Calculations on ordered BaZr0.5Ti0.5O3 (Fm-3m) (-2% biaxial strain parallel to (001)) with DFT-r2SCAN yield a lowest optical-branch frequency at the BZ center (negative for an imaginary mode) of -58.58 cm⁻¹.
With Stillinger-Weber (force field), we obtain for HgZn3S4 (Pm) a lowest optical-branch frequency at the BZ center (negative for an imaginary mode) of 73.04 cm⁻¹.
Calculations on ScGa2AlO6 (Cm) with SevenNet-l3i5 (machine-learned potential) yield a lowest optical-branch frequency at the BZ center (negative for an imaginary mode) of 105.3 cm⁻¹.
Calculations on SrC2 (C2/c) (on the lattice of CaC2) with PET-OMAD-S+D3(BJ) (machine-learned potential) yield a lowest optical-branch frequency at the BZ center (negative for an imaginary mode) of 100.1 cm⁻¹.